First-principles data

Y<sub>2</sub>Pt<sub>4</sub>NiGa<sub>3</sub> [C222, No. 21] was studied in optB88-vdW, where its density of states within about 0.4 eV of the Fermi energy equals 0.552 states/eV per atom.
A neutral Li vacancy (site 2 of 2) in Li2AgMnCl6 [P1] (30-atom cell, from the pure elements) was studied in PBEsol, where its ΔE<sub>f</sub> equals 3.1 eV.
Within r2SCAN, bismuth substituting for germanium in SrCuPtGe<sub>2</sub> [I-4m2, No. 119] (1 of 10 replaced) is found to have an a-axis lattice constant of 4.385 Å, a c of 10.38 Å, a mean dopant-site bond length (CN = 5) of 2.887 Å and a change in cell volume per atom of 3.455 %.
NbRh<sub>4</sub>Al<sub>5</sub>(110) [P4/mmm, No. 123] (slab thickness = 6.3 Å) was studied in HISS, where its density of states within about 0.2 eV of the Fermi energy equals 0.390 states/eV per atom.
Within HSE06, In<sub>2</sub>PSb(10-10) [P-3m1, No. 164] (slab thickness = 3.4 Å) (remark: doubtful) is found to have a work function of 4.6 eV.
Within HSE06, Fe<sub>4</sub>Rh<sub>5</sub>Zn(110) [P4/mmm, No. 123] (slab thickness = 6.3 Å) (remark: doubtful: it includes the strain energy of another functional's geometry) is found to have a surface energy σ of 2.2 J m⁻².
Within r2SCAN, Ti<sub>5</sub>TaIr<sub>2</sub> [P-4m2, No. 115] is found to have an a-axis lattice constant of 5.024 Å and a c of 5.010 Å.
Within HSEsol, K2NiF4-type dicalcium silicate(100) (slab thickness = 5.3 Å) is found to have an E<sub>vac</sub> − E<sub>VBM</sub> of 4.8 eV.
The neutral calcium vacancy in CaRuPd<sub>2</sub>Ga<sub>4</sub> [R-3m, No. 166] (supercell of 32 atoms) was studied in HSE06, where its density of states within about 0.4 eV of the Fermi energy equals 0.302 states/eV per atom.
hcp cobalt(0001) [P6<sub>3</sub>/mmc, No. 194] (slab thickness = 13.9 Å) was studied in LDA (VWN) (remark: doubtful: it includes the strain energy of another functional's geometry), where its surface energy σ equals 2.8 J m⁻². Experimentally, Co (β (HCP), P63/mmc) has a mean surface energy of 2.1 J/m².
Within TPSS, LaScVAsO<sub>8</sub> [I-4m2, No. 119] is found to have a median optical transition energy of 7.206 eV.
Within LDA, InGaAlN<sub>3</sub> [Cc, No. 9] (remark: doubtful: it includes the strain energy of another functional's geometry) is found to have a formation energy per atom of -0.9 eV/atom.
A neutral V-on-Ru antisite (site 1 of 3) in V2Ru3Ir3 [Pm] (32-atom cell, from the pure elements) was studied in r2SCAN+SOC, where its ΔE<sub>f</sub> equals -0.6 eV.
V<sub>5</sub>Cr<sub>4</sub> [I4/mmm, No. 139] was studied in r2SCAN-L (remark: doubtful: it includes the strain energy of another functional's geometry), where its formation energy per atom equals 0.0 eV/atom.
Within optPBE-vdW, Sr<sub>7</sub>CaNi<sub>2</sub>S<sub>12</sub> [R32, No. 155] is found to have a CBM effective mass of 0.67 m_0.
A (100) film of MoAl (about 8 Å thick, with Si for the outermost Al) was studied in PBEsol, where its calculated energy gap equals 0.0 eV.